Simulation summary

Compound	System	Method	Remark	Ga 1s XPS binding energy shift (initial-state approximation) referenced to the mean of all Ga sites in the defect-free film [eV]	Initial-state ΔBE(Ga 1s) vs. the same atom without the defect [eV]
a-InGaZnO4 (low density, 5.53 g/cc)	Ga atom (bonded to 4 O; 3.95 Å from the defect) at an O vacancy holding one H (charge +1; as H on metal; the missing O was bonded to 1 Ga and 3 Zn; nearest metals Ga at 1.9 Å, Zn at 2.1 Å, Zn at 2.7 Å, Zn at 3.3 Å and Zn at 3.4 Å)	r2SCAN meta-GGA	not checked against measurements; a learned potential made the glass; without the cell's charged background, about 0.2 eV higher per unit of positive charge; with the core hole its sign may differ	0.06	0.03